Computed values

With r²SCAN+rVV10, we obtain for orthorhombic BaLaAgS$_3$ in Pnma, no. 62 a highest phonon frequency of 280 cm-1, a highest longitudinal phonon frequency at gamma of 280 cm-1, a mean phonon frequency of 154 cm-1, a Debye temperature of the mean phonon frequency of 295 K, a widest phonon gap of 18 cm-1 and a zero point energy of 28.6 meV/atom. Calculations on hexagonal NaNbS$_2$ in P6$_3$/mmc, no. 194 with DFT (r2SCAN) yield a highest phonon frequency of 417 cm-1, a highest longitudinal phonon frequency at gamma of 417 cm-1, a mean phonon frequency of 247 cm-1, a Debye temperature of the mean phonon frequency of 474 K, a widest phonon gap of 0 cm-1 and a zero point energy of 46.0 meV/atom. With DFT (r2SCAN), we obtain for Sb2O3 in Pccn a highest phonon frequency of 715 cm-1, a mean phonon frequency of 309 cm-1, a Debye temperature of the mean phonon frequency of 593 K, a widest phonon gap of 0 cm-1, a zero point energy of 57.5 meV/atom and an isochoric specific heat at 298 K of 0.342 J/(g K). Calculations on Sr4SnS5 in I4 with r²SCAN+rVV10 yield a highest phonon frequency of 290 cm-1, a highest longitudinal phonon frequency at gamma of 290 cm-1, a mean phonon frequency of 155 cm-1, a Debye temperature of the mean phonon frequency of 297 K, a widest phonon gap of 0 cm-1 and a zero point energy of 28.7 meV/atom.